compound, space group, case, method, shear elastic modulus [GPa], Young's modulus E [GPa]
ScCo3B2, P6/mmm, NM calculation, r2SCAN, 139, 350